Calculated properties

GGA-PBE run on tetragonal CdHgS2 (P-4m2) (remark: doubtful: it includes the strain energy of another functional's geometry) finished: E_mix (ref. HgS and CdS, both F-43m) = 3.407 meV per atom